Simulation summary

Task: estimate the GGA-PBEsol result for Ge2NiPtSi2 in R-3m (uniaxial strain ∥ [0001]: -1.2%) (remark: without LO-TO splitting).
Answer: highest phonon wavenumber at q = 0 (without LO–TO splitting) 306 cm^-1

Task: estimate the GGA-PBEsol result for the Ti-Nb-Mo compound TiNbMo6 in Amm2.
Answer: ΘD (elastic) 432.1 K

Task: estimate the GGA-PBEsol result for TiSnO4 in Cmmm (on the lattice of HfSnO4).
Answer: computed minimum direct band gap 1.312 eV

Q: What does r²SCAN give for SrLi2GeS2Se2 in C2?
A: The E_form is -1.38 eV per atom.

Q: What does rVV10 give for HfMoSe3Te in P3m1 (on the lattice of TiMoSe3Te)?
A: The average DOS within approximately ±0.2 eV of the Fermi level is 0.250 states/eV per atom.

Q: What does GGA-PBEsol give for VMo2N3 (vanadium molybdenum nitride) in R32?
A: The average DOS within approximately ±0.4 eV of the Fermi level is 0.510 states/eV per atom, the GH is 226.2 GPa, the VRH-averaged elastic modulus E is 564.8 GPa, the maximum zone-centre phonon frequency ω_max of the modelled cell is 608.3 cm^-1, the excess enthalpy over a mechanical mixture of P-6m2 MoN and P-6m2 VN is -28.22 meV/atom and the Voigt-Reuss-Hill Poisson ratio ν_VRH is 0.249.

Q: What does LDA give for BaCa3O4 (barium calcium oxide) in P4/mmm?
A: The harmonic average of the effective mass of holes over crystal directions is 0.715 m₀, the GH is 60.56 GPa, the VRH-averaged elastic modulus E is 152.7 GPa, the second-order elastic constant C11 is 187.7 GPa and the second-order elastic constant C12 is 76.93 GPa.

Q: What does r2SCAN+SOC give for CuZnIn2 in P63/mmc?
A: The mean atomic volume is 19.8 Å3/atom.

Q: What does PET-OMat-S (machine-learned potential) give for Ti4CN3 in P-3m1?
A: The E_form is -1.42 eV per atom.

Task: estimate the GGA-PBEsol result for Ba2BiTaO6 in C2/m (-1% uniaxial strain along [001]).
Answer: minimum optical phonon frequency ω_min at the Γ point (imaginary modes negative) 55.72 cm^-1, average ε∞ 5.671 and n∞ (orientational average) 2.381

Task: estimate the WC result for LaCuS2 (lanthanum copper sulfide) in P3m1 (P = 1 GPa).
Answer: computed band-gap energy 1.54 eV

Task: estimate the GGA-PBEsol result for MgHgO2 (magnesium mercury oxide) in P6_3/mmc.
Answer: second-order elastic constant C33 414.8 GPa, second-order elastic constant C44 4.60 GPa and Voigt-Reuss-Hill Poisson ratio ν_VRH 0.373

Task: estimate the GGA-PBEsol result for Sc5AlN6 in P2/m (remark: doubtful: the gap is so narrow that the bands may be crossed or inverted).
Answer: computed minimum direct band gap 0.051 eV

Q: What does r²SCAN give for Al2As4Ga3InP2 in P1?
A: The mass per unit volume is 4.489 g cm⁻³, the mean nearest-neighbor separation is 2.414 Å, the lattice parameter a is 6.942 Å, the unit-cell parameter b is 6.943 Å, the lattice constant c is 6.944 Å and the average nearest-neighbor distance around Ga (CN = 4) is 2.432 Å.

Task: estimate the vdW-DF-cx result for ScNaO2 in R-3m.
Answer: mean atomic volume 14.2 Å3/atom

Q: What does GGA-PBEsol give for VN (vanadium nitride) in I4_1md (remark: without LO-TO splitting)?
A: The highest phonon wavenumber at q = 0 (without LO–TO splitting) is 687 cm^-1.